{"formula": "TlTaF₆", "sg": "Fm3̄m", "xc": "DFT-PBEsol", "hole effective mass mh* harmonically averaged over directions [m₀]": 0.915, "Voigt–Reuss–Hill shear modulus [GPa]": 4.12, "VRH Young's modulus [GPa]": 11.30, "single-crystal elastic constant C11 [GPa]": 34.03, "single-crystal elastic constant C12 [GPa]": 4.89}
{"formula": "RhTeBr", "sg": "P2₁/m", "case": "atomically thin sheet, 1L", "xc": "r2SCAN+D3(BJ)", "hole effective mass mh* harmonically averaged over directions [m₀]": 0.918}
{"formula": "CoI3", "sg": "R-3", "case": "sheet, 3 layers", "xc": "DFT-PBEsol", "hole effective mass mh* harmonically averaged over directions [m₀]": 4.241}
{"formula": "K₂SBrCl₅", "sg": "I4mm", "xc": "DFT-r2SCAN", "hole effective mass mh* harmonically averaged over directions [m₀]": 1.722, "alloy formation enthalpy from the Fm3̄m parent compounds K₂SCl₆ and K₂SBr₆ [meV per atom]": 4.325}
{"formula": "Ba₄SrMg₃Si₄", "sg": "Pm", "xc": "DFT-r2SCAN", "remark": "doubtful: the gap is so narrow that the bands may be inverted", "hole effective mass mh* harmonically averaged over directions [m₀]": 0.762}
{"formula": "NaAsS2", "sg": "C2/c", "xc": "TASK", "hole effective mass mh* harmonically averaged over directions [m₀]": 1.056}
{"formula": "Zr₃Mn₃Ir₃Si₂Ge", "sg": "Imm2", "xc": "DFT-PBEsol", "hole effective mass mh* harmonically averaged over directions [m₀]": 0.319, "Voigt–Reuss–Hill shear modulus [GPa]": 82.90, "VRH Young's modulus [GPa]": 221.7, "highest Γ-point phonon frequency of the simulation cell [1/cm]": 319.7, "alloy formation enthalpy from the F4̄3m parent compounds ZrMnIrGe and ZrMnIrSi [meV per atom]": -0.815, "Poisson's ratio (Hill)": 0.337}
{"formula": "CsRb₂K₂LiBi₂", "sg": "R3̄m", "xc": "mBEEF", "hole effective mass mh* harmonically averaged over directions [m₀]": 0.960, "alloy formation enthalpy from the R3̄m parent compounds Rb₃K₂LiBi₂ and Cs₃K₂LiBi₂ [meV per atom]": -1.782}
{"formula": "Pb₂CdO₂Cl₂", "sg": "C2/m", "case": "atomically thin sheet, 1L", "xc": "optB88-vdW", "hole effective mass mh* harmonically averaged over directions [m₀]": 2.232}
{"formula": "SrAl₂S₄", "sg": "I422", "xc": "DFT (LDA)", "remark": "doubtful", "hole effective mass mh* harmonically averaged over directions [m₀]": 1.282}
{"formula": "NaZn₂AlSeS₃", "sg": "Cm", "xc": "DFT-HSE06", "remark": "doubtful", "hole effective mass mh* harmonically averaged over directions [m₀]": 1.037}
{"formula": "Sr2MgBi2", "sg": "Cmc21", "xc": "DFT-r2SCAN", "hole effective mass mh* harmonically averaged over directions [m₀]": 0.216, "Voigt–Reuss–Hill shear modulus [GPa]": 18.71, "VRH Young's modulus [GPa]": 46.58, "Poisson's ratio (Hill)": 0.245, "longitudinal wave velocity of the polycrystalline aggregate [km/s]": 3.115, "transverse elastic wave velocity in the polycrystal [km/s]": 1.811}
{"formula": "LaTeO₄F", "sg": "C2/m", "xc": "DFT-PBEsol", "remark": "doubtful", "hole effective mass mh* harmonically averaged over directions [m₀]": 4.348}
{"formula": "Ba₂CuAsO", "sg": "P2₁/m", "xc": "DFT-PBEsol", "hole effective mass mh* harmonically averaged over directions [m₀]": 0.376, "Voigt–Reuss–Hill shear modulus [GPa]": 28.28, "VRH Young's modulus [GPa]": 72.33, "Poisson's ratio (Hill)": 0.279, "longitudinal wave velocity of the polycrystalline aggregate [km/s]": 3.920, "transverse elastic wave velocity in the polycrystal [km/s]": 2.170}
{"formula": "CuGa₂AsSe₂", "sg": "Cmc2₁", "xc": "DFT-r2SCAN", "remark": "doubtful", "hole effective mass mh* harmonically averaged over directions [m₀]": 1.506}
{"formula": "Mg2CdHgZn2Te6", "sg": "C2", "xc": "MVS", "hole effective mass mh* harmonically averaged over directions [m₀]": 0.391}
{"formula": "In₂SeS₄", "sg": "C2/m", "xc": "r2SCAN+D3(BJ)", "hole effective mass mh* harmonically averaged over directions [m₀]": 1.130}
{"formula": "SrV₂O₆", "sg": "C2/c", "xc": "DFT-r2SCAN", "remark": "doubtful", "hole effective mass mh* harmonically averaged over directions [m₀]": 4.459}
{"formula": "ScInLa₂Se₆", "sg": "Pm", "xc": "OFR2", "hole effective mass mh* harmonically averaged over directions [m₀]": 0.555}
{"formula": "Ga₅Sb₃Se₃", "sg": "Pmm2", "xc": "DFT-r2SCAN", "hole effective mass mh* harmonically averaged over directions [m₀]": 0.205}
{"formula": "HfZrS₂Se₂", "sg": "C2/m", "case": "atomically thin sheet, layer count 5", "xc": "r2SCAN+rVV10", "hole effective mass mh* harmonically averaged over directions [m₀]": 0.233}
{"formula": "CaMg₅P₄", "sg": "P3̄m1", "xc": "BEEF-vdW", "hole effective mass mh* harmonically averaged over directions [m₀]": 0.348}
{"formula": "NaAg₂AsO₄", "sg": "I4̄2m", "xc": "DFT-r2SCAN", "remark": "doubtful", "hole effective mass mh* harmonically averaged over directions [m₀]": 3.304}
{"formula": "Rb2Ag2CdHgSe4", "sg": "C222", "xc": "DFT-PBEsol", "hole effective mass mh* harmonically averaged over directions [m₀]": 1.438, "Voigt–Reuss–Hill shear modulus [GPa]": 11.52, "VRH Young's modulus [GPa]": 30.43, "highest Γ-point phonon frequency of the simulation cell [1/cm]": 166.8, "alloy formation enthalpy from the I4̄m2 parent compounds RbAgHgSe₂ and RbAgCdSe₂ [meV per atom]": 0.851, "Poisson's ratio (Hill)": 0.321}
{"formula": "Ag₃InTiSe₄", "sg": "P4̄3m", "xc": "M06-SX", "hole effective mass mh* harmonically averaged over directions [m₀]": 0.590}
{"formula": "HBiSe₂O₆", "sg": "Cc", "case": "atomically thin sheet, 1L", "xc": "rVV10", "hole effective mass mh* harmonically averaged over directions [m₀]": 2.224}
{"formula": "La₂YSb₃O₈I₂", "sg": "I4mm", "xc": "DFT-r2SCAN", "hole effective mass mh* harmonically averaged over directions [m₀]": 1.107, "alloy formation enthalpy from the P4/mmm parent compounds LaY₂O₄I and LaSb₂O₄I [meV per atom]": -32.23}
{"formula": "InGa5Te4S2", "sg": "Cm", "case": "sheet, 2 layers", "xc": "BEEF-vdW", "hole effective mass mh* harmonically averaged over directions [m₀]": 1.469}
{"formula": "K₂HgSeTe", "sg": "P2₁/m", "xc": "DFT (LDA)", "hole effective mass mh* harmonically averaged over directions [m₀]": 0.263}
{"formula": "Be8Se7O", "sg": "P3m1", "xc": "DFT-r2SCAN", "hole effective mass mh* harmonically averaged over directions [m₀]": 0.475, "optical transition energy (median) [eV]": 7.190, "alloy formation enthalpy from the P63mc parent compounds BeO and BeSe [meV per atom]": 143.2}
{"formula": "FrKCl₂", "sg": "R3̄m", "xc": "DFT-PBEsol", "remark": "doubtful", "hole effective mass mh* harmonically averaged over directions [m₀]": 1.474}
{"formula": "RbKMg₆Cd₂P₆", "sg": "Fmm2", "xc": "DFT (LDA)", "remark": "doubtful", "hole effective mass mh* harmonically averaged over directions [m₀]": 0.537}